Q: What does HSE06 on r2SCAN+rVV10 geometries give for orthorhombic Pca2_1 HfO₂ with Al and Ge on 12.5% and 6.25% of the cation sites and compensating V_O on 3.12% of the O sites (stress-free, one quasi-random Hf26Al4Ge2O62 cell, uniform polarization reversal through the tetragonal structure) (remark: not checked against measurements; the polar phase is strongly distorted; the tetragonal structure is distorted)?
A: The polarization reversal barrier is 36.0 meV per formula unit.

Q: What does HSE06 on r2SCAN+rVV10 geometries give for polar orthorhombic (Pca21) ZrO2 with Ge on 6.25% of the cation sites ((001) film at 0% biaxial strain, one quasi-random Zr30Ge2O64 cell, uniform polarization reversal with the polar and spacer layers swapping roles) (remark: not checked against measurements)?
A: The polarization reversal barrier is 14.9 meV per formula unit.

Task: estimate the GGA-PBEsol result for boron-doped wurtzite Ga₀.₇₅Sc₀.₂₅N (12.5% of cation sites) (stress-free, one quasi-random Ga30Sc12B6N48 cell, uniform polarization reversal through the layered hexagonal structure) (remark: not checked against measurements).
Answer: polarization reversal barrier 232.1 meV per formula unit and end-point energy difference of the switching path (final minus initial) at fixed dopant arrangement -7.4 meV per formula unit

Q: What does GGA-PBEsol give for the polar Pca2₁ phase of Hf₀.₅Zr₀.₅O₂ with 3.12 cat.% Sc and 3.12 cat.% Ta (stress-free, one quasi-random Hf15Zr15ScTaO64 cell, lowest unconstrained path found for polarization reversal in 32 formula units) (remark: not checked against measurements)?
A: The polarization reversal barrier is 56.3 meV per formula unit.

Q: What does HSE06 on r2SCAN+rVV10 geometries give for wurtzite GaN with Er on 33.3% of the cation sites (stress-free, one quasi-random Ga32Er16N48 cell, uniform polarization reversal through the layered hexagonal structure) (remark: not checked against measurements)?
A: The polarization reversal barrier is 257.3 meV per formula unit.

Task: estimate the r2SCAN+rVV10 result for Ge-alloyed polar Pca2₁ Hf₀.₅Zr₀.₅O₂ with Ge on 9.38% of cation sites (stress-free, one quasi-random Zr15Hf14Ge3O64 cell, uniform polarization reversal with the polar and spacer layers swapping roles) (remark: not checked against measurements; the band's highest image may be no saddle; another path to the same state is lower).
Answer: polarization reversal barrier 37.8 meV per formula unit

Q: What does GGA-PBEsol give for polar orthorhombic Hf₀.₅Zr₀.₅O₂ (space group 29) with cation-site In at 18.8% and compensating O vacancies on 4.69% of the O sublattice (stress-free, one quasi-random Hf13Zr13In6O61 cell, lowest unconstrained path found for polarization reversal in 32 formula units) (remark: not checked against measurements; the polar phase is strongly distorted; a more distorted form of the stress-free polar phase is lower; its saddle is one of uniform reversal)?
A: The polarization reversal barrier is 34.7 meV per formula unit.

Q: What does r²SCAN give for polar orthorhombic (Pca21) Hf0.5Zr0.5O2 with La on 6.25% of the cation sites, Sc on 6.25% of the cation sites and compensating vacancies on 3.12% of the O sites (stress-free, one quasi-random Hf14Zr14La2Sc2O62 cell, uniform polarization reversal with oxygen crossing the cation planes, through Pbcm) (remark: not checked against measurements; the polar phase is strongly distorted)?
A: The polarization reversal barrier is 157.5 meV per formula unit, the end-point energy difference of the switching path (final minus initial) at fixed dopant arrangement is 56.0 meV per formula unit and the spontaneous polarisation along c, taken as half the switched charge is 72.2 μC cm⁻².

Q: What does HSE06 on r2SCAN+rVV10 geometries give for magnesium-doped wurtzite ZnO (50% of cation sites) ((0001) film at -3% biaxial strain, one quasi-random Zn24Mg24O48 cell, lowest unconstrained path found for polarization reversal in 48 formula units) (remark: not checked against measurements)?
A: The polarization reversal barrier is 57.5 meV per formula unit.

Q: What does LDA give for polar orthorhombic (Pca21) HfO2 with Sn on 6.25% of the cation sites and uncompensated vacancies on 1.56% of the O sites (stress-free, one quasi-random Hf30Sn2O63 cell, uniform polarization reversal with the polar and spacer layers swapping roles) (remark: not checked against measurements)?
A: The polarization reversal barrier is 119.6 meV per formula unit, the end-point energy difference of the switching path (final minus initial) at fixed dopant arrangement is 20.5 meV per formula unit and the spontaneous polarisation along c, taken as half the switched charge is 53.8 μC cm⁻².

Task: estimate the LDA result for Ti-alloyed polar Pca2₁ ZrO₂ with Ti on 6.25% of cation sites ((001) film at +2% biaxial strain, one quasi-random Zr30Ti2O64 cell, uniform polarization reversal with oxygen crossing the cation planes, through Pbcm) (remark: not checked against measurements).
Answer: polarization reversal barrier 123.0 meV per formula unit, end-point energy difference of the switching path (final minus initial) at fixed dopant arrangement 0.2 meV per formula unit and spontaneous polarisation along c, taken as half the switched charge 71.1 μC cm⁻²

Q: What does HSE06 on r2SCAN+rVV10 geometries give for lutetium-doped wurtzite Al₀.₇₅Sc₀.₂₅N (2.08% of cation sites) (stress-free, one quasi-random Al35Sc12LuN48 cell, lowest unconstrained path found for polarization reversal in 48 formula units) (remark: not checked against measurements)?
A: The polarization reversal barrier is 71.1 meV per formula unit.

Task: estimate the r2SCAN+rVV10 result for polar orthorhombic ZrO₂ (space group 29) with cation-site Sc at 6.25% and compensating O vacancies on 1.56% of the O sublattice ((111) film at +1% biaxial strain, one quasi-random Zr30Sc2O63 cell, uniform polarization reversal through the tetragonal structure) (remark: not checked against measurements).
Answer: polarization reversal barrier 28.7 meV per formula unit, end-point energy difference of the switching path (final minus initial) at fixed dopant arrangement 5.8 meV per formula unit, spontaneous polarisation along c, taken as half the switched charge 47.2 μC cm⁻² and OOP spontaneous polarization 27.1 μC cm⁻²

Q: What does HSE06 on r2SCAN+rVV10 geometries give for polar orthorhombic Hf₀.₅Zr₀.₅O₂ (space group 29) with cation-site Ca at 3.12% and compensating O vacancies on 1.56% of the O sublattice ((001) film at -2% biaxial strain, one quasi-random Zr16Hf15CaO63 cell, uniform polarization reversal through the tetragonal structure) (remark: not checked against measurements)?
A: The polarization reversal barrier is 47.4 meV per formula unit.

Q: What does r2SCAN+rVV10 give for polar orthorhombic ZrO₂ (space group 29) with cation-site Ba at 3.12% and compensating O vacancies on 1.56% of the O sublattice (stress-free, one quasi-random Zr31BaO63 cell, lowest unconstrained path found for polarization reversal in 32 formula units) (remark: not checked against measurements)?
A: The polarization reversal barrier is 46.8 meV per formula unit.

Q: What does GGA-PBEsol give for ZrO₂ in the polar orthorhombic Pca2_1 structure with Y replacing 6.25% of the cations and O vacancies on 1.56% (compensating) and 1.56% (uncompensated) of the O sites (stress-free, one quasi-random Zr30Y2O62 cell, lowest unconstrained path found for polarization reversal in 32 formula units) (remark: not checked against measurements; a path that begins at a vacancy wasn't tried)?
A: The polarization reversal barrier is 33.1 meV per formula unit.